crystal & case & method & remark & most stable defect charge state with the Fermi energy at the valence-band maximum of GaAs [e] & stable charge state for the Fermi level at the GaAs conduction band minimum [e] \\
\hline
H interstitial near where pseudomorphic In$_{0.5}$Ga$_{0.5}$P meets the (001) face of GaAs & 4.2 Å into GaAs from interface 1, bonded to 1 As + 1 Ga at charge +1 and to 1 Ga at charge -1 & r2SCAN meta-GGA & one site in one model; shallow levels aren't counted & 1 & -1 \\
single arsenic vacancy near the interface of fully strained Al$_{0.25}$Ga$_{0.75}$As on (001)-oriented GaAs & interface 1, 0.7 Å into GaAs, 4×Ga coordination & r2SCAN meta-GGA & one site in one model; shallow levels aren't counted; the defect moves or rebonds away from this site & 1 & -3 \\